DFT results

ordered Hf0.5Zr0.5Mo2O8 [No. 6] by hybrid DFT (HSE06) => calculated lowest direct band-gap energy E_dir 4.821 eV